First-principles data

Within r²SCAN, K3Ba2CeO6 (potassium barium cerium oxide) (C2/m) is found to have a plasma frequency of 0.69 eV, a root-mean-square Fermi velocity of 0.61 ×10⁵ m/s, a resistivity–mean free path product (ρλ) of 69.9 ×10⁻¹⁶ Ω m², a lowest free-carrier plasma energy of 0.38 eV, a largest principal value of ω_p of 0.95 eV and a product of resistivity and electron mean free path along the most favourable axis of 40.2 ×10⁻¹⁶ Ω m².
Within r²SCAN, Nb6WMn (I4/mmm) is found to have a plasma frequency of 5.01 eV, a root-mean-square Fermi velocity of 4.09 ×10⁵ m/s, a resistivity–mean free path product (ρλ) of 8.64 ×10⁻¹⁶ Ω m², a lowest free-carrier plasma energy of 3.98 eV, a largest principal value of ω_p of 5.45 eV and a product of resistivity and electron mean free path along the most favourable axis of 7.33 ×10⁻¹⁶ Ω m².
Within r²SCAN, MgAg6Zn5 (Immm) is found to have a plasma frequency of 8.22 eV, a root-mean-square Fermi velocity of 13.1 ×10⁵ m/s, a resistivity–mean free path product (ρλ) of 9.86 ×10⁻¹⁶ Ω m², a lowest free-carrier plasma energy of 7.83 eV, a largest principal value of ω_p of 8.55 eV and a product of resistivity and electron mean free path along the most favourable axis of 9.24 ×10⁻¹⁶ Ω m².
Y2IrB10 (yttrium iridium boride) (Pbam) was studied in r²SCAN, where its plasma frequency equals 3.49 eV, its root-mean-square Fermi velocity equals 5.73 ×10⁵ m/s, its resistivity–mean free path product (ρλ) equals 24.2 ×10⁻¹⁶ Ω m², its lowest free-carrier plasma energy equals 2.96 eV, its largest principal value of ω_p equals 4.30 eV and its product of resistivity and electron mean free path along the most favourable axis equals 16.9 ×10⁻¹⁶ Ω m².
Within r²SCAN, Mn2AuN (manganese gold nitride) (P21/m) is found to have a plasma frequency of 2.48 eV, a root-mean-square Fermi velocity of 3.00 ×10⁵ m/s, a resistivity–mean free path product (ρλ) of 26.8 ×10⁻¹⁶ Ω m², a lowest free-carrier plasma energy of 2.20 eV, a largest principal value of ω_p of 2.75 eV and a product of resistivity and electron mean free path along the most favourable axis of 22.6 ×10⁻¹⁶ Ω m².
Within r²SCAN, Ti4Mn3Ir intermetallic (Pmmm) is found to have a plasma frequency of 4.36 eV, a root-mean-square Fermi velocity of 4.12 ×10⁵ m/s, a resistivity–mean free path product (ρλ) of 12.3 ×10⁻¹⁶ Ω m², a lowest free-carrier plasma energy of 4.00 eV, a largest principal value of ω_p of 4.76 eV and a product of resistivity and electron mean free path along the most favourable axis of 9.72 ×10⁻¹⁶ Ω m².
Y8SbP3Te4 (R-3m) was studied in r2SCAN+rVV10, where its plasma frequency equals 3.26 eV, its root-mean-square Fermi velocity equals 5.78 ×10⁵ m/s, its resistivity–mean free path product (ρλ) equals 27.8 ×10⁻¹⁶ Ω m², its lowest free-carrier plasma energy equals 2.41 eV, its largest principal value of ω_p equals 3.61 eV and its product of resistivity and electron mean free path along the most favourable axis equals 22.8 ×10⁻¹⁶ Ω m².
BaIrN (barium iridium nitride) (P42/mmc) was studied in r²SCAN, where its plasma frequency equals 5.08 eV, its root-mean-square Fermi velocity equals 7.82 ×10⁵ m/s, its resistivity–mean free path product (ρλ) equals 15.8 ×10⁻¹⁶ Ω m², its lowest free-carrier plasma energy equals 2.16 eV, its largest principal value of ω_p equals 6.03 eV and its product of resistivity and electron mean free path along the most favourable axis equals 11.6 ×10⁻¹⁶ Ω m².